Compound & Symmetry & Method & Bulk modulus B [GPa] \\
\hline
Ba₂FeCu₃Ga₁₀ & Cm & PET-OMat-S (machine-learned potential) & 58 \\
ScMo₂Al₂In₂ & Imm2 & GGA-PBEsol & 133 \\
Al₅P₄As & Cm & MACE-MPA-0 (machine-learned potential) & 95 \\
K₂Li₂ThS₄ & C2/m & GGA-PBEsol & 33 \\